Calculated properties

Mg3HgO4 in C2/m was studied in mBJ, where its mean electron effective mass equals 0.39 electron masses.
MgLa2SiO6 in R-3, rhombohedral was studied in PBEsol, where its mean electron effective mass equals 1.01 electron masses.
Within r²SCAN, CaAl2B2O7 in R32, rhombohedral is found to have a mean electron effective mass of 0.54 electron masses.
Within LDA, Li2TiF6 in Fm-3m, cubic (remark: doubtful) is found to have a mean electron effective mass of 5.06 electron masses.
YLuV2Se8 in I-4, tetragonal was studied in rSCAN, where its mean electron effective mass equals 1.22 electron masses.
Within r²SCAN, Na2Ag2TiS4 in C222 is found to have a mean electron effective mass of 1.31 electron masses.
Within r²SCAN, Sr4ZnCdBi4 in Cm, monoclinic is found to have a mean electron effective mass of 0.05 electron masses.
Ag2CaPbBr6 in R3, rhombohedral was studied in PBEsol, where its mean electron effective mass equals 0.84 electron masses.
Within LDA, NaRhTe2 in R-3m, rhombohedral (remark: doubtful: the gap is so narrow that the bands may be inverted) is found to have a mean electron effective mass of 0.37 electron masses.
Within r²SCAN, BaCaBO3F in P-6, hexagonal is found to have a mean electron effective mass of 0.53 electron masses.
Within SOGGA, SrCu2SiS4 in I-42m, tetragonal is found to have a mean electron effective mass of 0.25 electron masses.
Cu3Sc3SeS5 in P31m, trigonal was studied in PBEsol (remark: doubtful), where its mean electron effective mass equals 1.32 electron masses.
CsKTe in P42/mmc was studied in SG4, where its mean electron effective mass equals 0.33 electron masses.
Within PBEsol, Ba4As2BrI in R-3m is found to have a mean electron effective mass of 0.42 electron masses.
Within rev-vdW-DF2, InSi2HS in P3m1, trigonal is found to have a mean electron effective mass of 0.25 electron masses.
Within LDA, KHSe in I4mm is found to have a mean electron effective mass of 0.35 electron masses.